Calculated properties

hydroxylated rutile SnO2(110) with 4.7 terminal OH and 4.7 bridging OH per nm², with O3 adsorbed, intact molecule, surface coverage 0.78 nm^-2; r2SCAN+rVV10; net atoms-in-molecules (Bader) charge on the adsorbate -0.03 e; adsorption-induced vacuum level shift -0.09 eV
trivalent silicon defect bonded to three carbon atoms near the interface of SiO2 on the polar faces of 4H-SiC, 0.8 Å into the 4H-SiC from interface 1, the Si face, (0001), of 4H-SiC against SiO2, total charge 0, reaction: Si• + HF → Si-F + H; r2SCAN meta-GGA (remark: one path at one site in one model; the released atom ends up bonded, not free; not checked against measurements); reaction energy ΔEr (EFS − EIS) -1.79 eV
Al on the Hf sublattice paired with a missing O atom at the 180° ferroelectric domain wall on (010) in polar orthorhombic (Pca2₁) Hf0.5Zr0.5O2, with the tetragonal pattern reversed and the polar layers in register, which is locally Pbca, cations ordered in planes that alternate along c, charge +1, defect at (0, 0, 0) and (0.25, -0.25, 0.25) of the non-polar parent's cell, 3-fold O site, one defect per 53 Å² of wall; LDA on r2SCAN+rVV10 geometries (remark: not checked against measurements; uncorrected for its images' field, which can attract the wall); defect-to-DW binding energy (positive means attraction) -0.002 eV; abs(E_domain 1 − E_domain 2) of the defect 0.001 eV
Ta (Im-3m), uniaxial tension along [111] superimposed on a constant hydrostatic pressure of 4 GPa, other stress components relaxed, stress and strain relative to the hydrostatic state; DFT (PBEsol); true stress σ at a tensile strain of 1% 2.19 GPa; true stress σ at a tensile strain of 2.5% 5.23 GPa; true stress σ at a tensile strain of 5% 9.47 GPa; true stress σ at a tensile strain of 7.5% 11.9 GPa; true stress σ at a tensile strain of 8.1% 12.0 GPa; true stress σ at a tensile strain of 8.8% 12.2 GPa
monoclinic HfO2 (P21/c), interstitial Co, N↑ − N↓ equivalent to 2 μB at q = +1 and 1 μB at q = 0, higher-lying local minimum at q = 0; HISS (remark: the host also self-traps holes; such values missed their lab check); vertical photoluminescence energy for hole capture at charge 0 4.51 eV
reaction Ru(cod)(CO)3(g) + 2 CH3CH(CH3)OH(g) → Ru(s) + 2 CH3C(CH2)OH(g) + 4 C2H4(g) + 3 CO(g), cod: 1,5-cyclooctadiene; optB88-vdW//rev-vdW-DF2 (remark: this method missed its lab check, putting depositions too far uphill); electronic contribution to the reaction energy 6.00 eV; free energy change of the reaction at 200 °C, 1 bar of each gas 0.73 eV; free energy change of the reaction at 300 °C, 1 bar of each gas -0.25 eV; free energy change of the reaction at 400 °C, 1 bar of each gas -1.23 eV
amorphous SiO2 with 4.1 OH per 100 Å² of surface, HfCl4 adsorbed on a full inhibitor layer of trimethoxy(propyl)silane (bound by Si(nPr)(OMe)3 + H* → SiC5H13O2* + CH4O; 2.8 per nm²), less one molecule per cell,, simulation cell cross-section 1.45 nm²; transition-state theory on HSE06-D3(BJ)//r2SCAN+rVV10 (remark: not checked against measurements; one patch of a glass that a learned potential made; the slab has a lower form; with estimated vibrations); kB T² d ln k_des/dT for molecular desorption at 250 °C 1.37 eV; log10[k_des,mol (s⁻¹)] at 150 °C 1.3; log10[k_des,mol (s⁻¹)] at 250 °C 4.4; log10[k_des,mol (s⁻¹)] at 350 °C 6.5
otherwise clean Si(001)-2×1 with in-plane strain ε∥ = +3.0%, reaction BH2* → BH* + H* (decomposition of an adsorbed fragment; the group's H moves to a surface Si atom that is three or more bonds from its site, and its B atom bonds to a surface Si atom that is two bonds from its site) at the two atoms of one dimer (Si-BH2 and Si-H), periodic surface cell, 2.51 nm²; r2SCAN+rVV10 (remark: a bare dimer is flat rather than buckled in some state; its electronic state is in doubt; on this stretched face a flat dimer may be lower; the surface rearranged as it relaxed); zero-point correction to ΔE_rxn 0.01 eV
isolated neutral N–Ca atom pair, sign convention: + for a positive Ca end, state: lowest found; scalar-relativistic r2SCAN; dipole moment at a separation of 0.1 Å 2.45 D; dipole moment at a separation of 0.125 Å 2.07 D; dipole moment at a separation of 0.15 Å 1.74 D; dipole moment at a separation of 0.2 Å 1.29 D; dipole moment at a separation of 0.25 Å 0.98 D; dipole moment at a separation of 0.3 Å 3.01 D
P_Se in a penta-PdSe2 single layer without substrate; HSE06 hybrid DFT (remark: such sites, shapes and spins missed their lab check); overall spin moment when the charge is +1 0.0 μB; distance from P to the nearest Se atom, charge state q = +1 2.14 angstrom; net atomic charge of P from Bader analysis, charge state +1 0.40 e; overall spin moment when the charge is 0 1 μB; distance from P to the nearest Se atom, charge state q = 0 2.23 angstrom; net atomic charge of P from Bader analysis, charge state 0 0.21 e
zinc and tantalum co-doped zinc blende AlN, 16.7 at.% Zn and 8.33 at.% Ta on the cation sublattice, zero stress, one Al36Zn8Ta4N48 special quasirandom structure (SQS); HSE06 on r2SCAN+rVV10 geometries (remark: not checked against measurements); E_VBM − E_VBM(wurtzite), aligned at the anions 0.32 eV; ΔEc relative to wurtzite (anion-aligned) -0.80 eV
Cu2O(100) with 5.6 bridging OH per nm² (a model of copper's native oxide), reaction OH* + AcOH → OAc* + H2O (AcOH = acetic acid), 1.43 nm² cell, gas at 10 Pa; transition-state theory on optB88-vdW//r2SCAN+rVV10 (remark: r2SCAN+rVV10 missed its lab check on sticking probabilities); log10 of the site-normalized net reaction rate in s⁻¹ at 150 °C, with competing channels neglected 3.7; log10 of the site-normalized net reaction rate in s⁻¹ at 250 °C, with competing channels neglected 3.0; log10 of the site-normalized net reaction rate in s⁻¹ at 350 °C, with competing channels neglected 2.4; log10 of the site-normalized net reaction rate in s⁻¹ at 450 °C, with competing channels neglected 2.0
a-InGaZnO4 (low density, 5.24 g/cc), O atom (bonded to 1 In, 1 Ga and 2 Zn; 3.48 Å from the defect) at interstitial H (charge +1; as a hydroxyl; nearest metals Ga at 2.5 Å, Ga at 2.6 Å, Zn at 2.6 Å, In at 2.7 Å and Ga at 2.9 Å); r2SCAN meta-GGA (remark: not checked against measurements; a learned potential made the glass; without the cell's charged background, about 0.2 eV higher per unit of positive charge; with the core hole its sign may differ); initial-state O 1s core-level binding energy shift relative to the O average in the defect-free film 0.41 eV; initial-state ΔBE(O 1s) vs. the same atom without the defect 0.10 eV
wurtzite AlN (P63mc), Si-for-N substitution, charge 0, spin 1/2, about C1 symmetry, nucleus: Al with 3 N at 1.88 to 1.89 Å and 1 Si at 2.25 Å, 2.25 Å from the atom with the most spin; r2SCAN on HSE06 geometries; quadrupole coupling constant CQ(²⁷Al) 1.67 MHz; Voronoi spin population of the atom 0.001 electrons
gaseous GeCl(OMe), name: chloro(methoxo)germanium; ωB97X-D3(BJ); Hirshfeld charge of the germanium atom 0.40 e; Hirshfeld charge of the chlorine atom -0.21 e; Hirshfeld charge on the methoxy ligand -0.18 e
amorphous phase of In-Ga-Zn-O with 1:3:6 cation stoichiometry, O atom (bonded to 1 In, 1 Ga and 2 Zn; 2.39 Å from the defect) at an O vacancy holding one H (charge +1; as H on metal; the missing O was bonded to 2 In, 1 Ga and 1 Zn; nearest metals In at 1.8 Å, Zn at 2.2 Å, Ga at 2.2 Å, In at 2.5 Å and Zn at 3.4 Å); r2SCAN meta-GGA (remark: such values missed their lab check; a learned potential made the glass; includes a lasting rearrangement of the glass); ¹⁷O QCC (C_Q) -1.80 MHz; asymmetry ηQ of the quadrupole coupling tensor 0.34